Simulation summary

1. ReGaBeO6 (P21212, #18): r2SCAN+rVV10 computed band gap 4.21 eV
2. Cs3Ag2O4 (Cmcm), compare: mixture: RPBE volume in RPBE 25.84 Å³ per atom, formation energy in RPBE -0.655 eV per atom, largest moment on an atom in RPBE 0.30 μB
3. Ni2Y3Ge3Si (Amm2, #38): r2SCAN meta-GGA volume 19.1 Å³/atom
4. NbCuS2 (P-3m1, #164): r2SCAN meta-GGA formation energy -0.81 eV/atom
5. TcNiBa2O6 (P63mc, #186): r2SCAN+U largest atomic moment 1.66 μB, magnetisation 0.26 T, lead of parallel spins over the best other order 9 meV per magnetic atom
6. AuNa5Sb2 (Pmma, #51): HSE06 hybrid DFT computed least direct gap 0.32 eV
7. AuMg3 (I4/mmm, #139): DFT (PBEsol) density 6.02 g/cm³, states at Fermi level 0.27 per eV per atom
8. TiNiGe (P63/mmc): r2SCAN meta-GGA largest atomic moment 0.44 μB, magnetisation 0.20 T, size of the spin polarisation at Fermi level 20 %, lead of parallel spins over the best other order 4.8 meV per magnetic atom
9. SnSr2BaSe4 (P4/mmm, #123): r2SCAN meta-GGA formation energy -1.85 eV/atom
10. CaCu2O4 (I41/a), no spin: DFT (PBE) volume 11.4 Å³/atom
11. Sn2AgSbSe4 (R-3m, #166): HSEsol formation energy -0.30 eV/atom
12. TiSCl (P-3m1, #164): rev-vdW-DF2 density 3.22 g/cm³, energy above competing phases 97 meV/atom, states at Fermi level 0.58 per eV per atom